At the r2SCAN level, monoclinic La₂SbS (space group C2/m, #12) shows a density of states N(E) averaged over approximately EF ± 0.4 eV of 0.449 states/eV per atom and a highest zone-center phonon frequency of the computed cell of 188.9 cm^-1.
According to r²SCAN+rVV10, tetragonal InScTe (space group P4/nmm, #129) has a density of states N(E) averaged over approximately EF ± 0.4 eV of 0.667 states/eV per atom.
According to AM05, orthorhombic ordered ScNbSn₀.₅Ge₀.₅ (space group Imma, #74) has a density of states N(E) averaged over approximately EF ± 0.4 eV of 0.788 states/eV per atom.
At the r²SCAN+rVV10 level, Co4GaSn3 (space group Pmmm) shows a density of states N(E) averaged over approximately EF ± 0.4 eV of 0.253 states/eV per atom, a spin polarisation near the Fermi level of 8.41 % and a largest on-site spin moment of 0.978 μB.
According to WC, tetragonal Pt₄NiPd₃Si₄ (space group I4̄2m, #121) has a density of states N(E) averaged over approximately EF ± 0.4 eV of 0.187 states/eV per atom.
At the rev-vdW-DF2 level, orthorhombic CaAgCuSi₂ (space group F222, #22) shows a density of states N(E) averaged over approximately EF ± 0.4 eV of 0.313 states/eV per atom.
According to r2SCAN, trigonal BaSi₂ has a density of states N(E) averaged over approximately EF ± 0.4 eV of 0.281 states/eV per atom, an arithmetic mean of the Voigt and Reuss shear moduli of 42.25 GPa, a Young's modulus E in the Hill approximation of 100.9 GPa, a C11 of 123.9 GPa, a C12 of 32.18 GPa and a C13 of 26.85 GPa.
According to PBEsol, monoclinic AlB₃Sb₃As (space group Cm, #8) has a density of states N(E) averaged over approximately EF ± 0.4 eV of 0.088 states/eV per atom and an alloy formation enthalpy from the Cm parent compounds AlB₃As₄ and AlB₃Sb₄ of 12.88 meV per atom.
At the HSE06 level, rhombohedral Zr₃Ti₃AgIn (space group R3, #146) shows a density of states N(E) averaged over approximately EF ± 0.4 eV of 0.689 states/eV per atom, an arithmetic mean of the Voigt and Reuss shear moduli of 61.07 GPa, a Young's modulus E in the Hill approximation of 154.2 GPa, a highest zone-center phonon frequency of the computed cell of 301.5 cm^-1, an alloy formation enthalpy from the Pm3̄ parent compounds Zr₆AgIn and Ti₆AgIn of 33.09 meV per atom and an isotropic Poisson ratio (VRH) of 0.262.
According to HSE06, rhombohedral Mo₃AsP₂ (space group R32, #155) has a density of states N(E) averaged over approximately EF ± 0.4 eV of 0.325 states/eV per atom.
According to r2SCAN, BaPdSe (space group Cmcm) has a density of states N(E) averaged over approximately EF ± 0.4 eV of 0.044 states/eV per atom and a highest zone-center phonon frequency of the computed cell of 172.4 cm^-1.
According to LDA, VHfWC3 (space group P-3m1) has a density of states N(E) averaged over approximately EF ± 0.4 eV of 0.412 states/eV per atom.
According to r2SCAN, Lu6CoRhNi4 (space group I4/mmm) has a density of states N(E) averaged over approximately EF ± 0.4 eV of 0.550 states/eV per atom, a spin polarisation near the Fermi level of 0.23 %, a highest zone-center phonon frequency of the computed cell of 165.1 cm^-1, a largest on-site spin moment of 1.376 μB and an alloy formation enthalpy from the P4/mmm parent compounds Lu₃RhNi₂ and Lu₃CoNi₂ of 6.497 meV per atom.
At the r2SCAN level, monoclinic ordered In₀.₂₅Ga₀.₂₅Al₀.₅Sb₀.₅As₀.₅ (space group Cm, #8) shows a density of states N(E) averaged over approximately EF ± 0.4 eV of 0.425 states/eV per atom, an arithmetic mean of the Voigt and Reuss shear moduli of 25.71 GPa, a Young's modulus E in the Hill approximation of 68.30 GPa, a highest zone-center phonon frequency of the computed cell of 267.1 cm^-1, an isotropic Poisson ratio (VRH) of 0.328 and a longitudinal wave speed cL in a polycrystal of 4.125 km/s.
At the LDA (VWN) level, cubic BaInO₃ (space group Pm3̄m, #221) shows a density of states N(E) averaged over approximately EF ± 0.4 eV of 0.904 states/eV per atom.
At the rev-vdW-DF2 level, Ba6InGaO10 (space group I-42m) shows a density of states N(E) averaged over approximately EF ± 0.4 eV of 1.101 states/eV per atom.